DFT results

* lithium niobate (LiNbO3) [C2/m, no. 12]: r2SCAN density 4.00 g/cm³, energy above competing phases 75 meV/atom, cohesive energy 6.03 eV/atom; vs experimental value: LiNbO3 (trigonal, R3c): density 4.64 g/cm³ (X-ray density)
* AuRb2CsF4 [P-3m1, no. 164]: r2SCAN density 4.80 g/cm³, energy above competing phases 61 meV/atom, cohesive energy 3.48 eV/atom
* Ta2S4I [P-3m1, no. 164]: r²SCAN+rVV10 density 6.62 g/cm³, energy above competing phases 47 meV/atom, cohesive energy 5.34 eV/atom, states at Fermi level 0.64 per eV per atom
* RbSb2O3Br [Fmm2]: r2SCAN density 4.30 g/cm³, energy above competing phases 16 meV/atom, cohesive energy 3.80 eV/atom
* K2Mn3S4 [C2/m]: r2SCAN density 2.94 g/cm³, energy above competing phases 32 meV/atom, cohesive energy 3.85 eV/atom; vs experimental value: K2Mn3S4 (orthorhombic): density 2.83 g/cm³ (single crystal, X-ray)
* HfSn2 [P6222]: r2SCAN density 10.34 g/cm³, energy above competing phases -2 meV/atom, cohesive energy 4.56 eV/atom, states at Fermi level 0.38 per eV per atom
* Ir3Os2Ta2Zr3 [Immm, no. 71]: PBE density 14.98 g/cm³, cohesive energy 7.97 eV/atom, states at Fermi level 0.47 per eV per atom
* RbOH·H2O [Cmc21]: r2SCAN density 2.91 g/cm³, energy above competing phases -24 meV/atom, cohesive energy 3.53 eV/atom